Compound; Symmetry; Functional; Result
PtNiCoAl3; No. 99; LDA; volume 12.2 Å³ per atom
BaPb3Se4; Cmmm; BEEF-vdW; elastic Debye temperature θ_D 189.1 K
CaCdMgSi2; No. 119; MS-PBEl; volume 21.6 Å³ per atom
MoV2N; No. 129; SevenNet-l3i5 (machine-learned potential); formation enthalpy -0.29 eV/atom
MgZnSi2P4; No. 82; PET-MAD-S 1.6+D3(BJ) (machine-learned potential); "VRH shear modulus G 44.28 GPa; Hill-averaged Young's modulus 112.5 GPa; C11 124.5 GPa; C12 57.51 GPa; C13 63.98 GPa; C33 113.5 GPa"
In6As5N; No. 157; GGA-PBEsol; volume 25.5 Å³ per atom
BiAlO2S; No. 99; BEEF-vdW; "C13 59.87 GPa; C33 136.2 GPa; C44 35.89 GPa; polycrystalline Poisson's ratio ν (Hill average) 0.292; polycrystalline longitudinal sound velocity 5.256 km/s; v_t (polycrystal) 2.849 km/s"
SrMg4SO4; No. 12; r²SCAN; "mean electronic dielectric constant ε_∞ 3.621; zero-frequency electronic refractive index (directional average) 1.903"